elementary step CH₃* → CH₂* + H* at the Ni/Si-terminated (111) surface of NiSi by harmonic transition-state theory on r2SCAN+rVV10//rev-vdW-DF2 (remark: the same calculation in rev-vdW-DF2 missed its lab check on barriers) => log10 of the forward rate coefficient in s⁻¹ at 200 °C -2.5, log10 of the forward rate coefficient in s⁻¹ at 300 °C 0.0, log10 of the forward rate coefficient in s⁻¹ at 400 °C 1.9, lg(k_rev/s⁻¹) at 300 °C, site-normalised, unit coverages 0.9
reaction Mo((CH3)3CN)2(N(CH3)2)2* → Mo(CH3C(CH2)(CH3)N)((CH3)3CN)(N(CH3)2)2* + H* on Mo(110) precovered with 3.4 C2H5 per nm², 1.75 nm² of surface per periodic cell by harmonic transition-state theory on r2SCAN+rVV10//rev-vdW-DF2 (remark: the same calculation in rev-vdW-DF2 missed its lab check on clean surfaces' barriers; the layer rearranges into a higher form than its reference, and a lower one may exist; may be too fast, as any rise to the separated fragments isn't counted) => log10 of the forward rate coefficient in s⁻¹ at 200 °C 6.4, log10 of the forward rate coefficient in s⁻¹ at 300 °C 7.5, log10 of the forward rate coefficient in s⁻¹ at 400 °C 8.3, log10 γ (reaction probability per gas-phase collision with the surface, no blocking by the layer, 300 °C) 0.0
bond scission of adsorbed CH₃C(CH)CH₃ that gives CH₃C(C)CH₃* and H* on rhodium (111) by harmonic transition-state theory on RPBE//rev-vdW-DF2 => log10 of the forward rate coefficient in s⁻¹ at 200 °C 12.7, log10 of the forward rate coefficient in s⁻¹ at 300 °C 12.8, log10 of the forward rate coefficient in s⁻¹ at 400 °C 12.9, lg(k_rev/s⁻¹) at 300 °C, site-normalised, unit coverages 7.4
reaction Al(hfac)I* → Al(hfac)* + I* on Al-terminated θ-CuAl2(001), hfac: hexafluoroacetylacetonate by harmonic transition-state theory on rev-vdW-DF2 (remark: this method missed its lab check on barriers) => log10 of the forward rate coefficient in s⁻¹ at 200 °C 6.1, log10 of the forward rate coefficient in s⁻¹ at 300 °C 7.4, log10 of the forward rate coefficient in s⁻¹ at 400 °C 8.2, lg(k_rev/s⁻¹) at 300 °C, site-normalised, unit coverages 12.0
H-elimination step cyclo[C(O)CH₂CH₂CHCHCH₂CH₂CH]* → cyclo[C(O)CH₂CHCHCHCH₂CH₂CH]* + H* on an Cu(111) slab by harmonic transition-state theory on rev-vdW-DF2 (remark: this method missed its lab check on barriers) => log10 of the forward rate coefficient in s⁻¹ at 200 °C 3.3, log10 of the forward rate coefficient in s⁻¹ at 300 °C 4.9, log10 of the forward rate coefficient in s⁻¹ at 400 °C 6.0, lg(k_rev/s⁻¹) at 300 °C, site-normalised, unit coverages 7.4
elementary step AlH₂Cl* → AlHCl* + H* at the Al/Ir-terminated (110) surface of IrAl by harmonic transition-state theory on RPBE//rev-vdW-DF2 (remark: a bond is so stretched that an adsorbate may be little more than its pieces) => log10 of the forward rate coefficient in s⁻¹ at 200 °C 13.0, log10 of the forward rate coefficient in s⁻¹ at 300 °C 13.1, log10 of the forward rate coefficient in s⁻¹ at 400 °C 13.1, lg(k_rev/s⁻¹) at 300 °C, site-normalised, unit coverages 10.2
reaction HCl* → Cl* + H* on Co/Si-terminated CoSi(100) precovered with 8.5 Cl per nm², 1.17 nm² of surface per periodic cell by harmonic transition-state theory on r2SCAN+rVV10//rev-vdW-DF2 (remark: the same calculation in rev-vdW-DF2 missed its lab check on clean surfaces' barriers; the surface itself rearranges; the slab's lower magnetic state isn't used) => log10 of the forward rate coefficient in s⁻¹ at 200 °C 3.8, log10 of the forward rate coefficient in s⁻¹ at 300 °C 5.1, log10 of the forward rate coefficient in s⁻¹ at 400 °C 6.0, log10 γ (reaction probability per gas-phase collision with the surface, no blocking by the layer, 300 °C) -7.1
elementary step H₂O* → OH* + H* at the Al/Rh-terminated (110) surface of RhAl by harmonic transition-state theory on optB88-vdW//rev-vdW-DF2 (remark: the same calculation in rev-vdW-DF2 missed its lab check on barriers) => log10 of the forward rate coefficient in s⁻¹ at 200 °C 8.5, log10 of the forward rate coefficient in s⁻¹ at 300 °C 9.2, log10 of the forward rate coefficient in s⁻¹ at 400 °C 9.6, lg(k_rev/s⁻¹) at 300 °C, site-normalised, unit coverages 3.3, log10 γ at 300 °C, γ = reaction probability per gas-surface collision -1.6
the reaction SiBr2N(CH3)2* → SiBrN(CH3)2* + Br* on Si-terminated Mo3Si(110) by harmonic transition-state theory on rev-vdW-DF2 (remark: this method missed its lab check on barriers; no saddle was found on the path) => log10 of the forward rate coefficient in s⁻¹ at 200 °C 12.5, log10 of the forward rate coefficient in s⁻¹ at 300 °C 13.0, log10 of the forward rate coefficient in s⁻¹ at 400 °C 13.1, lg(k_rev/s⁻¹) at 300 °C, site-normalised, unit coverages 11.7
dissociation of adsorbed CH₂OH into adsorbed CH₂ and OH on the Si-terminated CoSi₂(111) surface by harmonic transition-state theory on r2SCAN+rVV10//rev-vdW-DF2 (remark: the same calculation in rev-vdW-DF2 missed its lab check on barriers) => log10 of the forward rate coefficient in s⁻¹ at 200 °C 10.2, log10 of the forward rate coefficient in s⁻¹ at 300 °C 10.6, log10 of the forward rate coefficient in s⁻¹ at 400 °C 10.8, lg(k_rev/s⁻¹) at 300 °C, site-normalised, unit coverages -1.1
decomposition of adsorbed SiF₃CH₃ to adsorbed CH₃ and adsorbed SiF₃ on the Ru(0001) surface by harmonic transition-state theory on RPBE//rev-vdW-DF2 (remark: the reactant is unbound in this method, so this means little) => log10 of the forward rate coefficient in s⁻¹ at 200 °C -3.1, log10 of the forward rate coefficient in s⁻¹ at 300 °C -0.7, log10 of the forward rate coefficient in s⁻¹ at 400 °C 1.0
reaction Ti(cyclo[CCHCHCHCH])* → Ti* + cyclo[CCHCHCHCH]* on Si-terminated C54-TiSi2(111) precovered with 2.2 Ti(Cp) per nm², 1.82 nm² of surface per periodic cell by harmonic transition-state theory on optB88-vdW//rev-vdW-DF2 (remark: the same calculation in rev-vdW-DF2 missed its lab check on clean surfaces' barriers; only an estimate, as no saddle converged) => log10 of the forward rate coefficient in s⁻¹ at 200 °C -7.5, log10 of the forward rate coefficient in s⁻¹ at 300 °C -3.8, log10 of the forward rate coefficient in s⁻¹ at 400 °C -1.2